Formula & Space group & System & Functional & Remark & Result \\
\hline
SiON wet-etch step in which OH⁻ cleaves the Si-O bond of the model cluster Si(OSiH$_3$)$_2$(NH$_2$)-OSiH$_3$ in water & - & associative pathway, 3 additional explicit waters, etchant concentration 1 mol/L & ωB97M-V/C-PCM//B3LYP-D4 & this method missed its lab check & Gibbs energy of the reactant complex relative to the separated reactants (25 °C) 39.2 kJ/mol; Gibbs energy of the first transition state relative to the separated reactants (Si-O forms, 25 °C) 45.5 kJ/mol; Gibbs energy of the intermediate relative to the separated reactants (adduct, 25 °C) -5.9 kJ/mol; Gibbs energy of the second transition state relative to the separated reactants (Si-O breaks, 25 °C) 25.4 kJ/mol; Gibbs energy of the product complex relative to the separated reactants (25 °C) -27.3 kJ/mol \\
gas-phase reaction [Li(NMe2)]2 → 2 Li(NMe2) & - & - & a collision-limit estimate on PBE0-D3(BJ) & not checked against measurements & log10 of an upper bound on the high-pressure rate constant in s⁻¹ (200 °C) -7.6; log10 of an upper bound on the high-pressure rate constant in s⁻¹ (300 °C) -3.0; log10 of an upper bound on the high-pressure rate constant in s⁻¹ (400 °C) 0.2 \\
4H-SiC & - & chlorine substitutional on carbon, 4H polytype, charge 0, spin 1/2, on the hexagonal site of C, about Cs symmetry, nucleus: C with 4 Si at 1.83 to 1.90 Å, 1.83 Å from the atom with the most spin & r2SCAN on HSE06 geometries & - & net spin on the atom (in its Voronoi cell) 0.032 electrons \\
2H-WS2 & P63/mmc & vacancy of S next to a vacancy of S, 2H polytype, at the measured lattice, charge 0, atom: S with 3 W at 2.39 to 2.44 Å, 3.0 Å from the defect & r2SCAN ΔSCF & such values missed their lab check, which had only other elements & core-level S 2p binding-energy shift (relative to the perfect crystal) 0.07 eV; initial-state part of the S 2p shift (relative to the perfect crystal) 0.11 eV; final-state (screening) part of the S 2p shift (relative to the perfect crystal) -0.04 eV \\
a-HfO$_2$ with an OH site density of 6.7 sites/nm² & - & reaction O-[C5H13O2Si]* + HfCp2Me2 → O-Hf(C5H5)2Me* + [C5H13O2Si]Me* (HfCp2Me2 = bis(cyclopentadienyl)dimethylhafnium) at a full inhibitor layer of trimethoxy(propyl)silane (bound by Si(nPr)(OMe)3 + H* → SiC5H13O2* + CH4O; 2.5 per nm²), less one molecule per cell,, slab cell with a surface area of 1.19 nm² & rev-vdW-DF2//r2SCAN+rVV10 & not checked against measurements; an unconfirmed saddle; one patch of a glass that a learned potential made & transition-state energy (relative to the separated reactants) 1.34 eV; activation barrier (from the adsorbed state) 2.25 eV \\
gaseous AlH2(NCO) & - & name: dihydrido(isocyanato)aluminium & ωB97M-V without VV10//ωB97X-D3(BJ) & not checked against measurements & mean static electronic polarizability 7.27 Å³ \\
fluorine-passivated β-Ga$_2$O$_3$(010) with 11.6 fluorine atoms per nm² & - & top Ga atom (originally bonded to 3 F and 2 O) carrying 3 OCH3 (the surface has 3 F fewer), A = 1.37 nm² per surface cell & r2SCAN+rVV10 & a state may be metastable; the surface is metastable, as it has a lower form & Bader charge of the Ga atom 2.00 e; total Bader charge of the ligands -1.86 e; outward displacement of the Ga atom 0.04 Å; length of the Ga atom's shortest bond to the surface 1.85 Å; number of the Ga atom's remaining bonds to the surface 2 \\
aqueous conversion of [Sb(C6H6O7)(OH)] (distorted seesaw, singlet, ligand bound by 1 alcohol O and 2 carboxyl O, protonated at carboxyl O ×2) to [Sb(C6H5O7)(H2O)] (seesaw, singlet, ligand bound by 1 alcohol O and 2 carboxyl O, protonated at carboxyl O) & - & balanced by liquid water; ligand, in any protonation state: citrate & r2SCAN-D4/SMD//B3LYP-D4 with no outer waters & not checked against measurements & standard Gibbs energy change at 25 °C 6.2 kJ/mol \\
gas-phase reaction Si(OtBu)4 + HF → SiF(OtBu)3 + tBuOH & - & - & r2SCAN-D4//PBE0-D3(BJ) & not checked against measurements; the barrier from the reactants' complex may be much higher & activation enthalpy at 298 K (one step, from separated reactants) 66.5 kJ/mol \\
Σ17(410) symmetric grain boundary with a [001] tilt axis in FCC Ag & - & - & r2SCAN & - & shortest Ag-Ag distance 2.67 Å \\
non-crystalline In–Ga–Zn oxide with [In]:[Ga]:[Zn] = 1:2:1 & - & O atom (bonded to 3 Ga; 3.26 Å from the defect) at interstitial H (charge -1; as H on metal; nearest metals Zn at 1.6 Å, In at 2.2 Å, Ga at 2.2 Å, Ga at 3.3 Å and Zn at 3.6 Å) & r2SCAN & such values missed their lab check; a learned potential made the glass; usually not the lowest form at this charge; includes a lasting rearrangement of the glass & quadrupole coupling C_Q of ¹⁷O 4.31 MHz; field-gradient asymmetry η 0.60 \\
gaseous Ru(iPrCp)2 & - & name: bis(isopropylcyclopentadienyl)ruthenium & ωB97X-D3(BJ) & - & Ru-C distance (center to ligand) 2.166 Å; iPrCp-Ru-iPrCp angle 180 degrees \\